First-principles data

[r2SCAN+rVV10] rock salt AlN with B on 12.5% of the cation sites and Y on 12.5% of the cation sites, stress-free, one quasi-random Al36B6Y6N48 cell: average Bader charge per Al atom = 2.52 e, average Bader charge per Y atom = 2.01 e, average Bader charge per B atom = 2.25 e, average Bader charge per N atom = -2.42 e